crystal, symmetry, method, formation energy per atom [eV per atom]
Pd2Cu, #164, r2SCAN, -0.06
double perovskite barium zinc tungstate, -, r2SCAN+rVV10, -2.78
Gd5Rh11, P3m1, r2SCAN, -0.65
Ta5C3N3, #162, r2SCAN, -0.82
Ta2CSe, #129, r2SCAN, -0.66
LuTiN2, #166, r2SCAN, -1.91
Hf11Al3B16, P-6m2, r2SCAN, -0.91
KCa4Co8GaGe7, #107, r2SCAN+rVV10, -0.32
Ag5Hf2F13, C2/m, r2SCAN+rVV10, -2.65
Cu2GeTeSe2, Cc, r2SCAN+rVV10, -0.22
MgBe2(PO4)2, #163, r2SCAN, -2.78
CsAgUSe3, #63, r2SCAN+rVV10, -1.31
ScIn3O6, R3, r2SCAN, -2.31
BaMgTe2, #62, r2SCAN, -1.56
CsSrRu3RhAs4, #25, r2SCAN, -0.70
Li2Nb4O11, C2/c, HSE06, -2.66